Simulation summary

According to r²SCAN, scandium-site lutetium in 2H-ScCuO2 (P63/mmc) (12.5% Lu) has a calculated largest eigenvalue gap in the neighborhood of the Fermi level of 2.583 eV and a calculated energy separation between the highest filled and lowest empty states of 2.583 eV. Measurements on undoped ScCuO2 (phase not stated) find an optical gap of 3.3 eV.
According to HSE, sulfur-site phosphorus (site 2 of 3) in Mg6S5Se (C2/m) (1 in 20) has a calculated largest eigenvalue gap in the neighborhood of the Fermi level of 1.953 eV, a calculated energy separation between the highest filled and lowest empty states of 0.837 eV, a total magnetization of the cell of 1 μ_B and a highest spin magnetic moment among all atomic sites of 0.467 μ_B.
According to DFT-LDA, 3C-SiC (F-43m) has a calculated largest eigenvalue gap in the neighborhood of the Fermi level of 1.300 eV and a calculated energy separation between the highest filled and lowest empty states of 1.300 eV. Experiment gives SiC (F-43m) a band gap of 2.3 eV (3C, indirect).
According to HSE, hafnium-site niobium in K2PbHfSe4 (P2/m) (1 in 4) has a calculated largest eigenvalue gap in the neighborhood of the Fermi level of 1.090 eV, a calculated energy separation between the highest filled and lowest empty states of 1.090 eV, a total magnetization of the cell of 1 μ_B and a highest spin magnetic moment among all atomic sites of 0.814 μ_B.
According to HSE, Sn5PbSiO8 (Imm2) (far pair) has a calculated largest eigenvalue gap in the neighborhood of the Fermi level of 2.192 eV and a calculated energy separation between the highest filled and lowest empty states of 2.192 eV.
At the r²SCAN level, a neutral selenium vacancy in Ge3SSeTe (Cm) (24-atom cell) shows a calculated largest eigenvalue gap in the neighborhood of the Fermi level of 0.341 eV and a calculated energy separation between the highest filled and lowest empty states of 0.341 eV.
At the HSE level, a neutral Zn interstitial in CdZn7SeTe7 (Pm) (32-atom cell) shows a calculated largest eigenvalue gap in the neighborhood of the Fermi level of 0.813 eV and a calculated energy separation between the highest filled and lowest empty states of 0.813 eV.
At the GW (G0W0 from r2SCAN) level, a neutral Zn vacancy in Zn2Sn2P3Sb (C2) (32-atom cell) shows a calculated largest eigenvalue gap in the neighborhood of the Fermi level of 0.420 eV and a calculated energy separation between the highest filled and lowest empty states of 0.420 eV.
At the evGW0@r2SCAN level, oxygen-site selenium (4-fold site) in Bi3InO6 (R-3) (1 in 24) shows a calculated largest eigenvalue gap in the neighborhood of the Fermi level of 2.964 eV and a calculated energy separation between the highest filled and lowest empty states of 2.964 eV.
According to DD-RSH-CAM, Gd substituting for Bi in tetragonal zircon BiVO4 (I41/amd) (1 in 6) has a calculated largest eigenvalue gap in the neighborhood of the Fermi level of 4.552 eV, a calculated energy separation between the highest filled and lowest empty states of 4.552 eV, a total magnetization of the cell of 7 μ_B and a highest spin magnetic moment among all atomic sites of 6.951 μ_B.
According to HSE, Zn23CdS4Se20 (R3) has a calculated largest eigenvalue gap in the neighborhood of the Fermi level of 2.424 eV and a calculated energy separation between the highest filled and lowest empty states of 2.424 eV.
At the vdW-DF3-opt2 level, a neutral Si-on-Hf antisite in HfGeSi2O8 (Immm) (48-atom cell) shows a calculated largest eigenvalue gap in the neighborhood of the Fermi level of 2.480 eV and a calculated energy separation between the highest filled and lowest empty states of 2.480 eV.
At the GGA-PBEsol level, molybdenum-site tantalum (site 1 of 2) in Gd2Mo3O12 (P-421m) (1 in 6) shows a calculated largest eigenvalue gap in the neighborhood of the Fermi level of 3.230 eV and a calculated energy separation between the highest filled and lowest empty states of 0.000 eV.
At the B3LYP level, aluminum-site indium in CrAlF6 (P-31c) (1 in 6) shows a calculated largest eigenvalue gap in the neighborhood of the Fermi level of 5.589 eV, a calculated energy separation between the highest filled and lowest empty states of 5.589 eV, a total magnetization of the cell of 18 μ_B and a highest spin magnetic moment among all atomic sites of 2.546 μ_B.
At the HSE level, selenium-site sulfur (next to 3 Cd and 1 Zn) in ordered Cd0.75Zn0.25Se0.5Te0.5 (Pm) (1 in 8) shows a calculated largest eigenvalue gap in the neighborhood of the Fermi level of 1.339 eV and a calculated energy separation between the highest filled and lowest empty states of 1.339 eV.
According to HSE, CdIn2SnO6 (R3) has a calculated largest eigenvalue gap in the neighborhood of the Fermi level of 2.568 eV and a calculated energy separation between the highest filled and lowest empty states of 2.568 eV.